Calculated properties

With PET-MAD-S 1.6 (machine-learned potential), we obtain for ScInO3 [R3c, #161] a wavenumber of the lowest-lying optical phonon at the Brillouin zone centre (negative if imaginary) of 149.8 1/cm, a κ_l,avg (300 K) of 13.98 W m⁻¹ K⁻¹, a κ_L perpendicular to c at 300 K of 13.55 W m⁻¹ K⁻¹, a c-axis component of the lattice thermal conductivity tensor at 300 K of 14.85 W m⁻¹ K⁻¹ and a directionally averaged lattice thermal conductivity at 300 K without isotope scattering of 13.99 W m⁻¹ K⁻¹.